Calculated properties

GGA-PBEsol gives a stack of monoclinic ZrO2(010) between TiN(001) electrodes with 5.5 more O per nm² (interface number 1) (remark: one small model of the interface; the same calculation in HSE06 failed its lab check) a SBH for electrons at the metal/oxide contact of 1.18 eV.
rev-vdW-DF2 gives CH2NH2(ads) → CHNH2(ads) + H(ads) on the Co(0001) surface (remark: this method missed its lab check) an energy barrier for the surface reaction from the adsorbed initial state of 0.54 eV.